First-principles data

- HfTiMn3SiH3 (P63mc): DFT-PBEsol density 8.03 g/cm^3, energy relative to competing phases 64 meV/atom, total density of states (TDOS) at EF 0.45 per eV per atom
- HfRu2Te6 (P21/c): r²SCAN+rVV10 density 8.35 g/cm^3, energy relative to competing phases 76 meV/atom, E_coh 4.43 eV/atom, total density of states (TDOS) at EF 0.03 per eV per atom
- InZr3N5 (Pmma): DFT-r2SCAN density 6.23 g/cm^3, energy relative to competing phases 68 meV/atom, E_coh 6.18 eV/atom
- Er(OH)Se (Pnma): r²SCAN+rVV10 density 6.85 g/cm^3, energy relative to competing phases -15 meV/atom
- Zr7B3 (R-3m): DFT-r2SCAN density 6.37 g/cm^3, energy relative to competing phases 17 meV/atom, E_coh 6.30 eV/atom, total density of states (TDOS) at EF 0.50 per eV per atom
- Hg3Bi2P4 (P4/mmm): r²SCAN+rVV10 density 8.86 g/cm^3, energy relative to competing phases 208 meV/atom, E_coh 2.18 eV/atom, total density of states (TDOS) at EF 0.39 per eV per atom
- KTi2F7 (I4/mmm): DFT-r2SCAN density 3.50 g/cm^3, energy relative to competing phases 55 meV/atom, E_coh 5.15 eV/atom
- BiScIrO6 (Pna21): r²SCAN+rVV10 density 8.05 g/cm^3, energy relative to competing phases 31 meV/atom, E_coh 5.29 eV/atom
- Zn4TiO5 (P21/c): r²SCAN+U density 5.38 g/cm^3, energy relative to competing phases 56 meV/atom, total density of states (TDOS) at EF 0.02 per eV per atom
- antimony arsenide (R-3m): r²SCAN+rVV10 density 6.26 g/cm^3, E_coh 2.92 eV/atom, total density of states (TDOS) at EF 0.068 per eV per atom; vs measured: SbAs (hexagonal, R-3m): density 6 g/cm³ (298 K)
- Ta2Zn4N (P3): DFT-r2SCAN density 10.91 g/cm^3, energy relative to competing phases 103 meV/atom, E_coh 4.16 eV/atom, total density of states (TDOS) at EF 0.27 per eV per atom
- YBiCo2Se5 (P21/m): r²SCAN+U+rVV10 density 5.63 g/cm^3
- NbCrGe (P-62m): DFT-r2SCAN density 7.75 g/cm^3, energy relative to competing phases 13 meV/atom, E_coh 4.90 eV/atom, total density of states (TDOS) at EF 0.76 per eV per atom
- CaZnUO5 (P21/c): DFT-r2SCAN density 6.39 g/cm^3, energy relative to competing phases 135 meV/atom, E_coh 5.79 eV/atom
- BaLa5Ga3 (P1): DFT-r2SCAN density 5.69 g/cm^3, energy relative to competing phases 22 meV/atom, total density of states (TDOS) at EF 0.76 per eV per atom
- Ru5B2 (P63/mmc): DFT-r2SCAN density 10.77 g/cm^3, E_coh 6.39 eV/atom, total density of states (TDOS) at EF 0.723 per eV per atom
- Sr3WP4 (P21/c): DFT-r2SCAN density 4.26 g/cm^3, energy relative to competing phases 30 meV/atom, E_coh 4.38 eV/atom
- ZnBeSe2 (P-4m2): r²SCAN+rVV10 density 4.90 g/cm^3, energy relative to competing phases 28 meV/atom, E_coh 3.60 eV/atom
- HfNbSi2 (Pc): DFT-r2SCAN density 8.33 g/cm^3, energy relative to competing phases 74 meV/atom, E_coh 6.26 eV/atom, total density of states (TDOS) at EF 0.38 per eV per atom
- Hf4S5 (Cm): r²SCAN+rVV10 density 8.80 g/cm^3, energy relative to competing phases 2 meV/atom, E_coh 6.45 eV/atom, total density of states (TDOS) at EF 0.20 per eV per atom
- FeAlSb (F-43m): r²SCAN+rVV10 density 6.26 g/cm^3, energy relative to competing phases 237 meV/atom, E_coh 3.77 eV/atom, total density of states (TDOS) at EF 0.49 per eV per atom
- AuNbSe4 (P2/m): r²SCAN+rVV10 density 6.82 g/cm^3, energy relative to competing phases 93 meV/atom, E_coh 4.04 eV/atom, total density of states (TDOS) at EF 0.16 per eV per atom
- IrPtSnSiSb (P21), without spin polarization: r²SCAN+rVV10 density 11.34 g/cm^3, E_coh 5.49 eV/atom, total density of states (TDOS) at EF 0.32 per eV per atom
- NaCl-type magnesium selenide: r²SCAN+rVV10 density 4.23 g/cm^3, energy relative to competing phases -720 meV/atom, E_coh 3.73 eV/atom; vs measured: density 4.27 g/cm³ (halite type); MgSe (phase not stated): cohesive energy 662 kJ/mol, or 3.43 eV per atom (heats of formation)
- ZnSi2O5 (P21/c): DFT-r2SCAN density 3.14 g/cm^3, energy relative to competing phases 28 meV/atom, E_coh 5.79 eV/atom
- CrGe2 (Pnma): DFT-r2SCAN density 7.04 g/cm^3, energy relative to competing phases 133 meV/atom, E_coh 3.62 eV/atom, total density of states (TDOS) at EF 0.32 per eV per atom
- Fe4O5 (Cmcm): r²SCAN+U density 5.58 g/cm^3, energy relative to competing phases 68 meV/atom
- Mn3Ni24Ge5 (P4/mmm): DFT-r2SCAN density 9.07 g/cm^3, energy relative to competing phases 5 meV/atom, E_coh 4.62 eV/atom, total density of states (TDOS) at EF 0.50 per eV per atom
- CaSiAs2S6 (P-1): DFT-r2SCAN density 2.61 g/cm^3, energy relative to competing phases 79 meV/atom, E_coh 3.76 eV/atom
- NbMnP (Pnma): DFT-PBEsol density 7.76 g/cm^3, total density of states (TDOS) at EF 0.72 per eV per atom
- MgMn2Rh2P4 (P21/m): r²SCAN+rVV10 density 5.92 g/cm^3, E_coh 4.48 eV/atom, total density of states (TDOS) at EF 0.347 per eV per atom
- BaCa2MnPHF4 (P4/nmm): DFT-r2SCAN density 3.89 g/cm^3, energy relative to competing phases 26 meV/atom, E_coh 4.75 eV/atom